With PBEsol, we obtain for strontium hafnium oxide (Imma) (+3% biaxial strain in the (001) plane) (remark: doubtful) a hole effective mass mh* harmonically averaged over directions of 2.194 m_0.

Calculations on CuBiTeCl₂ (Cmcm) with optB88-vdW (remark: doubtful) yield a hole effective mass mh* harmonically averaged over directions of 1.226 m_0.

Calculations on SnGeSeTe (Pmc2₁) (-2% biaxial strain in the (100) plane) with r2SCAN+rVV10 yield a hole effective mass mh* harmonically averaged over directions of 0.262 m_0, a strain energy per atom of 3.772 meV/atom and an avg. in-plane stress (+ = tension) of -1.077 GPa.

Calculations on ScCu₃In₂O₆ (C2/m) (+0.8% biaxial strain in the (001) plane) with WC (remark: doubtful) yield a hole effective mass mh* harmonically averaged over directions of 2.916 m_0.

Calculations on Mg₃Zn₂O₅ (C2/m) (-1.5% uniaxial strain along [001]) with PBEsol (remark: doubtful) yield a hole effective mass mh* harmonically averaged over directions of 0.956 m_0.

With PBE, we obtain for NaLiMn₂O₄ (P2) (-3% uniaxial strain along [001]) a hole effective mass mh* harmonically averaged over directions of 0.952 m_0 and a largest local spin magnetic moment μ_spin of 3.724 μB.

Calculations on InGaN₂ (Cm) (+1.5% uniaxial strain along [010], other dimensions held) with PBE yield a hole effective mass mh* harmonically averaged over directions of 0.133 m_0, a strain energy per atom of 2.157 meV/atom and a σ (uniaxial, tension positive) of 3.491 GPa.

With PBEsol, we obtain for K₃TaNb₂O₉ (P4mm) (+4.5% shear strain between [110] and [001]) (remark: doubtful: the cells may differ in a second way, such as a distortion that only some of them made, so their differences needn't come from the stated change) a hole effective mass mh* harmonically averaged over directions of 1.652 m_0 and a strain energy per atom of 5.966 meV/atom.

Calculations on demicheleite-(Cl) (bismuth thiochloride) (Pnma) with PBE+D3(BJ) yield a hole effective mass mh* harmonically averaged over directions of 0.757 m_0.

Calculations on Si2GeO6 (C222) (+1% biaxial strain in the (010) plane) with LDA (remark: doubtful) yield a hole effective mass mh* harmonically averaged over directions of 2.801 m_0.

With PBE, we obtain for SnPbSeTe (Pmn2₁) a hole effective mass mh* harmonically averaged over directions of 0.214 m_0.

Calculations on chalcopyrite magnesium silicon nitride (+1% uniaxial strain along [001]) with revPBE (remark: doubtful: the differences between the cells may be largely numerical noise or rounding) yield a hole effective mass mh* harmonically averaged over directions of 1.462 m_0.